Calculated properties

Mn16NaO32 (Pm) was studied in r²SCAN+U, where its crystal density equals 4.31 g/cm³ and its E_hull (compound itself excluded from the hull) equals 6 meV per atom.
Mn2CuO6 (P-31m) was studied in r²SCAN+U, where its crystal density equals 5.26 g/cm³, its E_hull (compound itself excluded from the hull) equals 151 meV per atom and its density of states at the Fermi energy equals 0.41 per eV per atom.
Within r²SCAN, NaClF4 (I4/mcm) is found to have a crystal density of 2.82 g/cm³, an E_hull (compound itself excluded from the hull) of -55 meV per atom and an E_coh per atom of 2.47 eV per atom.
InAu3Pd (Cmcm) was studied in r²SCAN, where its crystal density equals 15.40 g/cm³, its E_hull (compound itself excluded from the hull) equals -3 meV per atom, its E_coh per atom equals 3.60 eV per atom and its density of states at the Fermi energy equals 0.27 per eV per atom.
Bi2SeS2 (R-3m) was studied in rev-vdW-DF2, where its crystal density equals 6.85 g/cm³ and its E_hull (compound itself excluded from the hull) equals 35 meV per atom.
Zr3Te2 (I4/mmm) was studied in r²SCAN, where its crystal density equals 6.61 g/cm³, its E_hull (compound itself excluded from the hull) equals 29 meV per atom, its E_coh per atom equals 5.17 eV per atom and its density of states at the Fermi energy equals 0.37 per eV per atom.
Within r²SCAN, Mo2AlCuO8 (C2/c) is found to have a crystal density of 5.52 g/cm³, an E_hull (compound itself excluded from the hull) of 11 meV per atom and an E_coh per atom of 5.59 eV per atom.
RuP3 (P-1) was studied in r²SCAN, where its crystal density equals 5.26 g/cm³, its E_hull (compound itself excluded from the hull) equals -16 meV per atom and its E_coh per atom equals 4.72 eV per atom.